{"compound": "ScCoH₃", "space_group": "Cmcm, orthorhombic", "method": "GGA-PBEsol", "volume per atom [Å³/atom]": 7.5}
{"compound": "RbAuBr₄(001)", "space_group": "P2₁/c, monoclinic", "system": "slab thickness = 13.1 Å", "method": "sX-LDA", "ionization energy [eV]": 7.53}